First-principles data

According to rev-vdW-DF2, the band of the Si-O stretch of OH bonded to Si (3 modes per cell) at the reacting site before the step O-H* + Si(nPr)(OMe)3 → O-Si(nPr)(OMe)2* + MeOH on amorphous SiO2 with 4.1 OH per nm² (1.5 nm² cell) (remark: such values missed their lab check in r2SCAN+rVV10; one small patch, and a learned potential made the glass; less sure, as it couples to atoms that were held) has a harmonic wavenumber (intensity-weighted mean) of 922 cm-1. According to PBEsol at r2SCAN's lattice, the C_O-Si_Hf associate in polar orthorhombic HfO2 (Pca2_1) (charge +4, at a 4-fold site of O, C1 symmetry, local vibrational mode: the highest of 5, mainly a stretch of O-C) (remark: its lab check passed, but had no case like this) has a harmonic wavenumber of 1425 cm-1.